Computed values

1. gaseous CF3CF2CFOCFCF2: ωB97M-V//ωB97X-D3(BJ) (remark: not checked against measurements) adiabatic ionization energy 8.04 eV
2. gaseous GeF3(SMe2), name: (dimethyl sulfide)trifluorogermanium: ωB97M-V//ωB97X-D3(BJ) (remark: not checked against measurements) adiabatic ionization energy 6.81 eV